DFT results

r2SCAN+rVV10 run on Ru(0001), with a full layer of H in fcc hollows, surface Ru atom (bonded to 2 H and 9 Ru; level with the adsorbate-free surface's top heavy atom; one of 2 alike) beside reacted 3-hexyne (turned into C6H11 (with H from the slab, on H and Ru)), coverage 0.99 per nm² (remark: other products may be lower) finished: length of the shortest ruthenium–hydrogen bond = 1.89 Å, largest bond length d(Ru–H) = 1.91 Å, shortest Ru–Ru bond = 2.58 Å, longest Ru-Ru bond distance = 2.72 Å